DFT results

## monoclinic ZrTi2Pt2NiGe3 (space group Cm)
MACE-MPA-0 (machine-learned potential) results
energy of formation: -0.80 eV/atom